1. isolated neutral Rb–Sn diatomic system, lowest electronic state found, head-on collision, by centre-of-mass energy: scalar-relativistic ωB97M-V (remark: not checked against measurements) r_min at 1 eV 2.436 Å, r_min at 3 eV 2.195 Å, r_min at 10 eV 1.858 Å, r_min at 30 eV 1.544 Å, r_min at 100 eV 1.209 Å, r_min at 300 eV 0.936 Å
2. isolated neutral Ca–Mn diatomic system, lowest electronic state found, head-on collision, by centre-of-mass energy: scalar-relativistic ωB97M-V (remark: not checked against measurements) r_min at 1000 eV 0.4939 Å, r_min at 3000 eV 0.3302 Å
3. isolated neutral Ca–Mo diatomic system, lowest electronic state found, head-on collision, by centre-of-mass energy: scalar-relativistic Hartree-Fock (remark: not checked against measurements) r_min at 1 eV 2.657 Å, r_min at 3 eV 2.242 Å, r_min at 10 eV 1.723 Å, r_min at 30 eV 1.378 Å, r_min at 100 eV 1.060 Å, r_min at 300 eV 0.813 Å
4. isolated neutral Sb–Hf diatomic system, lowest electronic state found, head-on collision, by centre-of-mass energy: scalar-relativistic Hartree-Fock (remark: not checked against measurements; lacks spin-orbit coupling, which matters here) r_min at 1 eV 2.278 Å, r_min at 3 eV 2.102 Å, r_min at 10 eV 1.856 Å, r_min at 30 eV 1.577 Å, r_min at 100 eV 1.259 Å
5. isolated neutral Ca–Ba diatomic system, lowest electronic state found, head-on collision, by centre-of-mass energy: scalar-relativistic MP2 (remark: not checked against measurements; the basis may hold a barely bound electron too tightly) r_min at 1000 eV 0.611 Å
6. an isolated pair of neutral Si and Ga atoms, lowest electronic state found, head-on collision, by centre-of-mass energy: scalar-relativistic CCSD(T) (remark: not checked against measurements) r_min at 1 eV 1.767 Å, r_min at 3 eV 1.653 Å, r_min at 10 eV 1.442 Å, r_min at 30 eV 1.187 Å, r_min at 100 eV 0.903 Å, r_min at 1000 eV 0.4728 Å
7. isolated neutral Ga–Os diatomic system, lowest electronic state found, head-on collision, by centre-of-mass energy: scalar-relativistic LDA (remark: not checked against measurements) r_min at 300 eV 0.883 Å, r_min at 1000 eV 0.662 Å, r_min at 3000 eV 0.489 Å
8. isolated neutral Rh–I diatomic system, lowest electronic state found, head-on collision, by centre-of-mass energy: scalar-relativistic r2SCAN (remark: not checked against measurements) r_min at 1 eV 1.928 Å, r_min at 3 eV 1.849 Å, r_min at 10 eV 1.688 Å, r_min at 30 eV 1.483 Å, r_min at 100 eV 1.224 Å, r_min at 300 eV 0.975 Å
9. isolated neutral C–Lu diatomic system, lowest electronic state found, head-on collision, by centre-of-mass energy: scalar-relativistic ωB97M-V (remark: not checked against measurements) r_min at 1000 eV 0.4334 Å, r_min at 3000 eV 0.2876 Å
10. isolated neutral Zn–Re diatomic system, lowest electronic state found, head-on collision, by centre-of-mass energy: scalar-relativistic PBE0 (remark: not checked against measurements; lacks spin-orbit coupling, which matters here) r_min at 1 eV 2.169 Å, r_min at 3 eV 1.936 Å, r_min at 10 eV 1.651 Å, r_min at 30 eV 1.387 Å, r_min at 100 eV 1.107 Å
11. isolated neutral N–Re diatomic system, lowest electronic state found, head-on collision, by centre-of-mass energy: scalar-relativistic LDA (remark: not checked against measurements) r_min at 300 eV 0.659 Å, r_min at 1000 eV 0.4604 Å, r_min at 3000 eV 0.3109 Å
12. an isolated pair of neutral In and Hg atoms, lowest electronic state found, head-on collision, by centre-of-mass energy: scalar-relativistic r2SCAN (remark: not checked against measurements) r_min at 1 eV 2.269 Å, r_min at 3 eV 2.078 Å, r_min at 10 eV 1.822 Å, r_min at 30 eV 1.568 Å, r_min at 100 eV 1.283 Å, r_min at 300 eV 1.022 Å
13. isolated neutral Br–Au diatomic system, lowest electronic state found, head-on collision, by centre-of-mass energy: scalar-relativistic MP2 (remark: not checked against measurements; less sure, as one determinant describes the pair poorly) r_min at 1000 eV 0.699 Å, r_min at 3000 eV 0.513 Å
14. isolated neutral As–Rh diatomic system, lowest electronic state found, head-on collision, by centre-of-mass energy: scalar-relativistic LDA (remark: not checked against measurements) r_min at 1 eV 1.643 Å, r_min at 3 eV 1.596 Å, r_min at 10 eV 1.485 Å, r_min at 30 eV 1.322 Å, r_min at 100 eV 1.097 Å, r_min at 300 eV 0.869 Å
15. an isolated pair of neutral Al and Hg atoms, lowest electronic state found, head-on collision, by centre-of-mass energy: scalar-relativistic Hartree-Fock (remark: not checked against measurements) r_min at 1 eV 2.292 Å, r_min at 3 eV 1.982 Å, r_min at 10 eV 1.649 Å, r_min at 30 eV 1.353 Å, r_min at 100 eV 1.062 Å, r_min at 300 eV 0.816 Å
16. isolated neutral K–Rh diatomic system, lowest electronic state found, head-on collision, by centre-of-mass energy: scalar-relativistic LDA (remark: not checked against measurements) r_min at 1000 eV 0.573 Å, r_min at 3000 eV 0.3922 Å
17. isolated neutral Ar–Pt diatomic system, lowest electronic state found, head-on collision, by centre-of-mass energy: scalar-relativistic MP2 (remark: not checked against measurements; lacks spin-orbit coupling, which matters here) r_min at 1 eV 1.905 Å, r_min at 3 eV 1.763 Å, r_min at 10 eV 1.558 Å, r_min at 30 eV 1.336 Å, r_min at 100 eV 1.073 Å
18. isolated neutral Ar–Zr diatomic system, lowest electronic state found, head-on collision, by centre-of-mass energy: scalar-relativistic LDA (remark: not checked against measurements) r_min at 1 eV 2.134 Å, r_min at 3 eV 1.921 Å, r_min at 10 eV 1.649 Å, r_min at 30 eV 1.369 Å, r_min at 100 eV 1.062 Å, r_min at 300 eV 0.805 Å
19. isolated neutral Cl–Bi diatomic system, lowest electronic state found, head-on collision, by centre-of-mass energy: scalar-relativistic Hartree-Fock (remark: not checked against measurements; lacks spin-orbit coupling, which matters here) r_min at 1 eV 1.992 Å, r_min at 3 eV 1.890 Å, r_min at 10 eV 1.698 Å, r_min at 30 eV 1.460 Å, r_min at 100 eV 1.153 Å
20. isolated neutral As–Hg diatomic system, lowest electronic state found, head-on collision, by centre-of-mass energy: scalar-relativistic Hartree-Fock (remark: not checked against measurements) r_min at 1 eV 2.383 Å, r_min at 3 eV 2.068 Å, r_min at 10 eV 1.742 Å, r_min at 30 eV 1.461 Å, r_min at 100 eV 1.177 Å, r_min at 300 eV 0.938 Å
21. isolated neutral Na–Ru diatomic system, lowest electronic state found, head-on collision, by centre-of-mass energy: scalar-relativistic CCSD(T) (remark: not checked against measurements) r_min at 1 eV 1.926 Å, r_min at 3 eV 1.755 Å, r_min at 10 eV 1.482 Å, r_min at 30 eV 1.232 Å, r_min at 100 eV 0.956 Å, r_min at 300 eV 0.708 Å
22. an isolated pair of neutral Na and Cr atoms, lowest electronic state found, head-on collision, by centre-of-mass energy: scalar-relativistic LDA (remark: not checked against measurements) r_min at 1 eV 1.891 Å, r_min at 3 eV 1.681 Å, r_min at 10 eV 1.393 Å, r_min at 30 eV 1.138 Å, r_min at 100 eV 0.857 Å, r_min at 300 eV 0.606 Å
23. isolated neutral F–I diatomic system, lowest electronic state found, head-on collision, by centre-of-mass energy: scalar-relativistic PBE0 (remark: not checked against measurements) r_min at 1 eV 1.513 Å, r_min at 3 eV 1.454 Å, r_min at 10 eV 1.329 Å, r_min at 30 eV 1.163 Å, r_min at 100 eV 0.944 Å, r_min at 300 eV 0.716 Å
24. an isolated pair of neutral Ca and Te atoms, lowest electronic state found, head-on collision, by centre-of-mass energy: scalar-relativistic LDA (remark: not checked against measurements) r_min at 1000 eV 0.605 Å, r_min at 3000 eV 0.4139 Å
25. an isolated pair of neutral B and In atoms, lowest electronic state found, head-on collision, by centre-of-mass energy: scalar-relativistic MP2 (remark: not checked against measurements) r_min at 1 eV 1.700 Å, r_min at 3 eV 1.570 Å, r_min at 10 eV 1.343 Å, r_min at 30 eV 1.092 Å, r_min at 100 eV 0.820 Å, r_min at 300 eV 0.608 Å
26. isolated neutral Ag–Pt diatomic system, lowest electronic state found, head-on collision, by centre-of-mass energy: scalar-relativistic LDA (remark: not checked against measurements; lacks spin-orbit coupling, which matters here) r_min at 1 eV 1.907 Å, r_min at 3 eV 1.835 Å, r_min at 10 eV 1.681 Å, r_min at 30 eV 1.481 Å, r_min at 100 eV 1.225 Å
27. isolated neutral Ne–Sb diatomic system, lowest electronic state found, head-on collision, by centre-of-mass energy: scalar-relativistic Hartree-Fock (remark: not checked against measurements) r_min at 1000 eV 0.501 Å, r_min at 3000 eV 0.3312 Å
28. isolated neutral Fe–Sn diatomic system, lowest electronic state found, head-on collision, by centre-of-mass energy: scalar-relativistic PBE0 (remark: not checked against measurements) r_min at 1000 eV 0.613 Å, r_min at 3000 eV 0.4391 Å
29. isolated neutral C–Si diatomic system, lowest electronic state found, head-on collision, by centre-of-mass energy: scalar-relativistic MP2 (remark: not checked against measurements) r_min at 30 eV 0.930 Å, r_min at 100 eV 0.667 Å, r_min at 300 eV 0.4644 Å, r_min at 1000 eV 0.2886 Å, r_min at 3000 eV 0.1603 Å
30. isolated neutral O–W diatomic system, lowest electronic state found, head-on collision, by centre-of-mass energy: scalar-relativistic LDA (remark: not checked against measurements; lacks spin-orbit coupling, which matters here) r_min at 1 eV 1.260 Å, r_min at 3 eV 1.234 Å, r_min at 10 eV 1.166 Å, r_min at 30 eV 1.045 Å, r_min at 100 eV 0.858 Å
31. isolated neutral P–Sc diatomic system, lowest electronic state found, head-on collision, by centre-of-mass energy: scalar-relativistic MP2 (remark: not checked against measurements; less sure, as one determinant describes the pair poorly) r_min at 3000 eV 0.2879 Å
32. an isolated pair of neutral Fe and Co atoms, lowest electronic state found, head-on collision, by centre-of-mass energy: scalar-relativistic CCSD(T) (remark: not checked against measurements; less sure, as one determinant describes the pair poorly) r_min at 1 eV 1.661 Å, r_min at 3 eV 1.539 Å, r_min at 300 eV 0.708 Å